system of two uncharged As atoms in free space, lowest electronic state found, classical scattering by the repulsive part of the potential, by centre-of-mass energy; scalar-relativistic PBE0 (remark: not checked against measurements); momentum-transfer cross section at 100 eV 3.92 Å²; momentum-transfer cross section at 300 eV 2.44 Å²; momentum-transfer cross section at 1000 eV 1.37 Å²; momentum-transfer cross section at 3000 eV 0.709 Å²
bare Ru(0001), reaction Ru(EtCp)(NC4H4) → Ru(EtCp)* + NC4H4* (Ru(EtCp)(NC4H4) = (ethylcyclopentadienyl)(pyrrolyl)ruthenium) at a full inhibitor layer of bis(dimethylamino)dimethylsilane (bound by SiMe2(NMe2)2 → SiC6H17N2* + ½ H2; 1.9 per nm²), 1.57 nm² cell, gas at 10 Pa; transition-state theory on rev-vdW-DF2//r2SCAN+rVV10 (remark: not checked against measurements; from a constrained structure, not a true saddle; the inhibitors move aside, over an unknown barrier; the top may be a constrained point on the way into the layer; with estimated vibrations); log10[k(250 °C)/s⁻¹] for the adsorbed precursor state reacting -2.5
Cl-terminated Si(100)-(2×1) (one Cl per dimer atom), surface Si atom (bonded to 3 Si, and to C of the adsorbate; 1.9 Å below the adsorbate-free surface's top heavy atom) beside reacted HfCp2Me2 (split into C11H13ClHf (with Cl from the slab, with no bond to the surface) and CH3 (on Si)), coverage 0.85 per nm²; r2SCAN+rVV10 (remark: other products may be lower); smallest bonded Si–Si distance 2.36 Å; longest Si–Si bond 2.42 Å; r(Si_surf–C_ads) 1.87 Å
L10 NbIr; r2SCAN (remark: not checked against measurements; the lattice has imaginary phonons at 295 K in one or more functionals); ballistic conductance per unit area across the (001) plane 1.12 ×10¹⁵ S/m²; ballistic conductance per unit area across the (100) plane 1.19 ×10¹⁵ S/m²; ballistic conductance per unit area across the (110) plane 1.32 ×10¹⁵ S/m²; ballistic conductance per unit area across the (101) plane 1.28 ×10¹⁵ S/m²; ballistic conductance per unit area across the (111) plane 1.33 ×10¹⁵ S/m²; ballistic conductance per area, mean over all planes 1.27 ×10¹⁵ S/m²
gas-phase dissociative electron attachment e⁻ + Nb(NMe2) → Nb⁻ + NMe2; r2SCAN-D4//ωB97X-D3(BJ) (remark: not checked against measurements; an atom's spin-orbit lowering may be too small); thermochemical onset at 0 K 2.87 eV
amorphous Si3N4 with 4.3 F and 4.3 NH per nm², reaction HfCp(NMe2)3 → Hf(C5H5)(NMe2)2* + NMe2* (opening one of the surface's Si-N bonds; HfCp(NMe2)3 = (cyclopentadienyl)tris(dimethylamido)hafnium), 1.16 nm² cell; r2SCAN+rVV10 (remark: crowded by its periodic images; one patch of a glass that a learned potential made; the saddle covers only part of the step; the slab has a lower form); Hf–N separation at the saddle point for the bond that forms 2.15 Å; N–Si separation at the saddle point for the bond that forms 1.75 Å; Hf–N separation at the saddle point for the bond that breaks 3.80 Å; N–Si separation at the saddle point for the bond that breaks 2.49 Å; lower limit on the imaginary-mode wavenumber at the TS 72 cm^-1
amorphous InGaZnO4 (cooled at 3 K/ps), Ga atom (neighbours O at 1.81, 1.83 and 1.89 Å; H at 1.65 Å; nearest metal Zn at 3.04 Å; 1.65 Å from the defect) at an O vacancy holding one H (charge +1; as H on metal; the missing O was bonded to 2 In and 1 Ga; nearest metals Ga at 1.9 Å, In at 2.0 Å, In at 2.4 Å, Ga at 3.3 Å and Zn at 3.4 Å); HSE06 ΔSCF on r2SCAN geometries (remark: not checked against measurements; a learned potential made the glass; without the cell's charged background, about 0.2 eV higher per unit of positive charge); ΔBE(Ga 2p) relative to the Ga mean in the defect-free film 0.29 eV
the reaction N(CH3)3* → CH3N(CH2)CH3* + H* on Al/Co-terminated CoAl(110); harmonic transition-state theory on rev-vdW-DF2 (remark: this method missed its lab check on barriers); lg(k$_{fwd}$/s⁻¹) at 200 °C 7.8; lg(k$_{fwd}$/s⁻¹) at 300 °C 8.6; lg(k$_{fwd}$/s⁻¹) at 400 °C 9.2; log10 of the reverse rate coefficient in s⁻¹ per surface site at 300 °C, for unit coverages of the reacting species 3.8; log10 of the reactive sticking probability at 300 °C -0.6